Computed values

Calculations on SnSi5 (Imm2) with PBEsol yield a lowest optical phonon at the zone centre (negative if imaginary) of 86.32 cm⁻¹.